KNbO3 (space group Amm2), neutral O vacancy (6-fold site), 30-atom cell; DFT (PBE) (remark: doubtful: the result may have an error that comes from the set-up or the analysis); mean outward displacement of first-shell atoms from the defect site 0.339 Å
zircon-type lutetium orthovanadate, neutral vacancy on the vanadium sublattice, calculated in a cell of 36 atoms; r2SCAN meta-GGA; mean outward displacement of first-shell atoms from the defect site 0.041 Å; largest displacement magnitude among host-lattice atoms 0.114 Å
ordered Ga0.5Al0.5Sb (space group Cm), neutral vacancy on the Ga sublattice (site 1 of 3), calculated in a cell of 36 atoms; DFT-LDA; mean outward displacement of first-shell atoms from the defect site -0.304 Å; largest displacement magnitude among host-lattice atoms 0.378 Å
Ga3AsSb2 (space group P3m1), neutral As vacancy, 24-atom cell; DFT (PBE); mean outward displacement of first-shell atoms from the defect site -0.182 Å; largest displacement magnitude among host-lattice atoms 0.905 Å
Th2Ni17 (space group P63/mmc), neutral Ni vacancy (10-fold site), 38-atom cell; r2SCAN meta-GGA; mean outward displacement of first-shell atoms from the defect site -0.043 Å; largest displacement magnitude among host-lattice atoms 0.084 Å
MoHfN2 (space group P-6m2), neutral vacancy on the N sublattice (next to 3 Hf and 2 Mo), calculated in a cell of 32 atoms; DFT (PBEsol); mean outward displacement of first-shell atoms from the defect site -0.056 Å; largest displacement magnitude among host-lattice atoms 0.115 Å
MgAl2O4 (magnesium aluminum oxide) (space group Imma), neutral vacancy on the O sublattice (next to 3 Al and 1 Mg), calculated in a cell of 28 atoms; DFT (PBEsol); mean outward displacement of first-shell atoms from the defect site -0.019 Å; largest displacement magnitude among host-lattice atoms 0.098 Å
NbSi2 (space group P3212), neutral Si-on-Nb antisite, 27-atom cell; r2SCAN meta-GGA; mean outward displacement of first-shell atoms from the defect site 0.014 Å; largest displacement magnitude among host-lattice atoms 0.313 Å
In2GaAlO6 (space group R3), neutral In-on-Al antisite, 40-atom cell; DFT (PBE); mean outward displacement of first-shell atoms from the defect site 0.180 Å; largest displacement magnitude among host-lattice atoms 0.222 Å
ZrTiS4 (space group P-3m1), neutral Ti vacancy, 24-atom cell; PBE+D3(BJ); mean outward displacement of first-shell atoms from the defect site 0.006 Å; largest displacement magnitude among host-lattice atoms 0.093 Å
SnC (tin carbide) (space group I-4m2), neutral vacancy on the C sublattice, (001)-oriented, in-plane biaxial strain of -1.5%, supercell size 32 atoms; DFT (PBEsol); mean outward displacement of first-shell atoms from the defect site -0.093 Å; largest displacement magnitude among host-lattice atoms 0.241 Å
Mo2Nb2TiN5 (space group P3m1), neutral vacancy on the Nb sublattice (site 2 of 2), calculated in a cell of 40 atoms; DFT (PBE); mean outward displacement of first-shell atoms from the defect site 0.068 Å; largest displacement magnitude among host-lattice atoms 0.089 Å
ordered Sn0.1875Si0.3125Ge0.5 (space group P1), neutral vacancy on the Ge sublattice (site 5 of 8), calculated in a cell of 32 atoms; DFT (PBE); mean outward displacement of first-shell atoms from the defect site -0.524 Å; largest displacement magnitude among host-lattice atoms 2.075 Å
tsumoite (bismuth monotelluride), neutral vacancy on the Bi sublattice (site 3 of 3), calculated in a cell of 36 atoms; PBE+D3(BJ); mean outward displacement of first-shell atoms from the defect site -0.381 Å; largest displacement magnitude among host-lattice atoms 0.393 Å
Ag3Mg (space group I4/mmm), neutral Mg on the Ag site (site 1 of 2), calculated in a cell of 32 atoms; DFT (PBEsol); mean outward displacement of first-shell atoms from the defect site 0.017 Å; largest displacement magnitude among host-lattice atoms 0.095 Å
ordered Ge0.2Si0.8 (space group Cm), neutral vacancy on the Ge sublattice (site 2 of 2), calculated in a cell of 30 atoms; DFT (PBEsol); mean outward displacement of first-shell atoms from the defect site -0.392 Å; largest displacement magnitude among host-lattice atoms 0.652 Å
rhombohedral aluminium carbide, neutral vacancy on the C sublattice (5-fold site), calculated in a cell of 28 atoms; DFT (PBE); mean outward displacement of first-shell atoms from the defect site -0.009 Å; largest displacement magnitude among host-lattice atoms 0.242 Å
AlGaIn6N8 (space group P3m1), neutral vacancy on the N sublattice (site 1 of 4), calculated in a cell of 32 atoms; DFT (PBEsol); mean outward displacement of first-shell atoms from the defect site -0.014 Å; largest displacement magnitude among host-lattice atoms 0.321 Å
Al3NiRu (space group I4mm), neutral Ru on the Ni site, calculated in a cell of 25 atoms; DFT (PBEsol); mean outward displacement of first-shell atoms from the defect site 0.003 Å; largest displacement magnitude among host-lattice atoms 0.060 Å
Al8Mo3 (space group C2/m), neutral vacancy on the Mo sublattice (12-fold site), calculated in a cell of 33 atoms; r2SCAN meta-GGA; mean outward displacement of first-shell atoms from the defect site -0.018 Å; largest displacement magnitude among host-lattice atoms 0.143 Å
MgCuP (space group Pnma), neutral P-on-Cu antisite, 24-atom cell; DFT (PBEsol); mean outward displacement of first-shell atoms from the defect site 0.131 Å; largest displacement magnitude among host-lattice atoms 0.522 Å
MoZr2Hf2C5 (space group R-3m), neutral vacancy on the C sublattice (next to 3 Hf and 3 Mo), calculated in a cell of 30 atoms; DFT (PBEsol); mean outward displacement of first-shell atoms from the defect site 0.173 Å; largest displacement magnitude among host-lattice atoms 0.268 Å
Zn3Al5Au4 (space group P-42m), neutral vacancy on the Al sublattice (site 1 of 4), calculated in a cell of 24 atoms; DFT (PBE); mean outward displacement of first-shell atoms from the defect site 0.051 Å; largest displacement magnitude among host-lattice atoms 0.051 Å
Zn4CdSSe4 (space group Cm), neutral vacancy on the Zn sublattice (site 2 of 4), calculated in a cell of 30 atoms; DFT (PBEsol); mean outward displacement of first-shell atoms from the defect site -0.142 Å; largest displacement magnitude among host-lattice atoms 0.153 Å
CdZnSeTe (space group Cm), neutral Zn vacancy, under +2.25% of biaxial strain in the (11-20) plane (on the ordered crystal's own axes), 32-atom cell; DFT (PBE); mean outward displacement of first-shell atoms from the defect site -0.093 Å; largest displacement magnitude among host-lattice atoms 0.150 Å
Ga3Ru (space group P4_2/mnm), neutral vacancy on the Ru sublattice, calculated in a cell of 32 atoms; DFT-LDA; mean outward displacement of first-shell atoms from the defect site -0.089 Å; largest displacement magnitude among host-lattice atoms 0.126 Å
GaSc6Te2 (space group P-62m), neutral Te on the Sc site (12-fold site), calculated in a cell of 27 atoms; DFT (PBEsol); mean outward displacement of first-shell atoms from the defect site 0.028 Å; largest displacement magnitude among host-lattice atoms 0.380 Å
CeIr2Si2 (space group P4/nmm), neutral Si vacancy (4-fold site), 30-atom cell; DFT-LDA; mean outward displacement of first-shell atoms from the defect site -0.176 Å; largest displacement magnitude among host-lattice atoms 0.186 Å
WMoS2Te2 (space group P3m1), neutral W vacancy, 24-atom cell; PBE+D3(BJ); mean outward displacement of first-shell atoms from the defect site -0.029 Å; largest displacement magnitude among host-lattice atoms 0.300 Å
Si2SnGe (space group Pmm2), neutral Sn vacancy (site 1 of 2), 24-atom cell; DFT (PBEsol); mean outward displacement of first-shell atoms from the defect site -0.769 Å; largest displacement magnitude among host-lattice atoms 2.501 Å
ordered Si0.5Ge0.5 (space group Pm), neutral Si on the Ge site (site 8 of 8), calculated in a cell of 32 atoms; DFT (PBE); mean outward displacement of first-shell atoms from the defect site -0.039 Å; largest displacement magnitude among host-lattice atoms 0.048 Å
InAs (indium(III) arsenide), neutral In on the As site, calculated in a cell of 32 atoms; DFT (PBEsol); mean outward displacement of first-shell atoms from the defect site 0.113 Å; largest displacement magnitude among host-lattice atoms 0.113 Å